Computed values

BEEF-vdW gives Cu2CoSnS4 (copper cobalt tin sulfide) [I-42m, #121] a spin moment of Co of 2.09 μB.

rev-vdW-DF2 gives CoFe2O4 (cobalt ferrite) [Imma, #74] a spin moment of Co of 2.35 μB and a spin moment of Fe of 3.44 μB.